Calculated properties

Calculations on LaMgZn2Ge2 in P-3m1 with DFT (r2SCAN) yield an average Bader charge of La of 1.45 e, an average Bader charge of Mg of 1.56 e, an average Bader charge of Zn of -0.21 e and an average Bader charge of Ge of -1.30 e.
With DFT (r2SCAN), we obtain for Ba2 In3 Sn1 in No. 8 a number of electrons in occupied 5p states per Ba atom of 6.0, a normalized first moment of the occupied Ba 5p projected density of states about E$_{F}$ of -14.14 eV, a number of electrons in occupied 5s states per In atom of 1.3, a normalized first moment of the occupied In 5s projected density of states about E$_{F}$ of -5.45 eV, a number of electrons in occupied 5p states per In atom of 2.4 and a normalized first moment of the occupied In 5p projected density of states about E$_{F}$ of -2.33 eV.